First-principles data

CoSn (space group C2/m)
functional: r²SCAN
nearest neighbours (Co–Sn): 2.53 Å
nearest neighbours (Co–Co): 2.56 Å